At the r2SCAN level, ordered TiGe0.5Si0.5 (P2_1/m, monoclinic) shows a density of 5.32 g/cm³, an energy above competing phases of 15 meV/atom, a cohesive energy of 5.19 eV/atom and a states at Fermi level of 0.24 per eV per atom.
At the r²SCAN+rVV10 level, CsInSb (C2/m, monoclinic) shows a density of 5.01 g/cm³, an energy above competing phases of 30 meV/atom and a cohesive energy of 2.58 eV/atom.
According to r2SCAN, Mg2RhCu3 (P6_3/mmc, hexagonal) has a density of 6.57 g/cm³, an energy above competing phases of 39 meV/atom, a cohesive energy of 3.62 eV/atom and a states at Fermi level of 0.48 per eV per atom.
At the r2SCAN level, Nb6HgAl (P4/nmm, tetragonal) shows a density of 8.93 g/cm³, a cohesive energy of 5.40 eV/atom and a states at Fermi level of 0.732 per eV per atom.
Experimentally, Pt (Fm-3m) has a density of 21.45 g/cm³ (native platinum) and a cohesive energy of 5.85 eV per atom (298 K). According to r2SCAN, face-centered cubic platinum has a density of 21.18 g/cm³, an energy above competing phases of 2 meV/atom and a cohesive energy of 5.68 eV/atom.
When Mn2O3 (Ia-3) is measured, the density is 4.81 g/cm³ (given as specific gravity). According to r²SCAN+U, manganese(III) oxide (Mn2O3) (R-3, rhombohedral) has a density of 5.11 g/cm³ and an energy above competing phases of 29 meV/atom.
As measured, PdAl (rhombohedral, R-3) has a density of 7.75 g/cm³ (298 K, X-ray density, X-ray diffraction). At the r2SCAN level, PdAl (Pnma, orthorhombic) shows a density of 7.72 g/cm³, an energy above competing phases of 109 meV/atom, a cohesive energy of 4.66 eV/atom and a states at Fermi level of 0.23 per eV per atom.
According to r2SCAN, ZnHfO3 (R3c, rhombohedral) has a density of 8.40 g/cm³, an energy above competing phases of 70 meV/atom and a cohesive energy of 6.14 eV/atom.
According to r2SCAN, Li7BiSe2 (Ibam) has a density of 3.74 g/cm³, an energy above competing phases of 43 meV/atom and a cohesive energy of 2.90 eV/atom.
At the r²SCAN+rVV10 level, BiSbTe3 (P2/m, monoclinic) shows a density of 6.97 g/cm³, an energy above competing phases of 0 meV/atom and a cohesive energy of 2.77 eV/atom.
According to r2SCAN, CaHfN2 (I4_1/amd, tetragonal) has a density of 7.97 g/cm³, an energy above competing phases of 114 meV/atom and a cohesive energy of 6.24 eV/atom.
According to r2SCAN, SmNiGa4 (Cmcm) has a density of 7.85 g/cm³, an energy above competing phases of 18 meV/atom and a states at Fermi level of 0.31 per eV per atom.